First-principles data

tetragonal SrTiO₃, Ca diffusing interstitially, 2+ charge state; r²SCAN (remark: this method missed its lab check); migration barrier (in all three dimensions): 1.40 eV
Zr₀.₆₂₅Hf₀.₃₇₅O₂ (Pbca), disordered solid solution; r²SCAN; formation energy: -3.75 eV per atom
2H-WS₂ (P6₃/mmc), Ti_W defect, defect formation energy minimized over growth conditions; r²SCAN+rVV10 with HSE06 band edges; formation energy with Fermi level in mid gap: 0.52 eV
θ-Al₂O₃, Zn diffusing interstitially, neutral charge state; HSE06 (remark: this method missed its lab check); migration barrier (along [0 1 0]): 0.43 eV
Y₂S₃ (001) surface (Pnma), terminated by Y over S, from the bulk band edges; HSE06; electron affinity: 3.52 eV
ceria (CeO₂), F_O defect, defect formation energy minimized over growth conditions; r²SCAN with HSE06 band edges (remark: further charges may be stable); formation energy with Fermi level in mid gap: -1.19 eV
Y₅Si₃ (0001) surface (P6₃/mcm), terminated by half a layer of Y over Y₃Si₃; r²SCAN; surface energy: 1.21 J/m²
monoclinic ZrO₂, (Hᵢ + Ca_Zr) complex; HSE06; transition level above valence band (-1/-3): 4.46 eV; transition level below conduction band (-1/-3): 0.74 eV
β-Ga₂O₃, (Li_Ga + Cl_O) complex; PBE0 (remark: the host may rearrange around Cl_O–Li_Ga(+2)); transition level above valence band (+2/+1): 1.03 eV
SrIrGe (P4/nmm); r²SCAN+rVV10; nearest neighbours (Ir–Ge): 2.48 Å; nearest neighbours (Sr–Ge): 3.19 Å
Cu₃Fe₄V₆O₂₄ (P1); r²SCAN+U; formation energy: -1.93 eV per atom
Ga0.25In0.75TaO4 (P2/c), random alloy; r²SCAN; volume: 11.7 Å³ per atom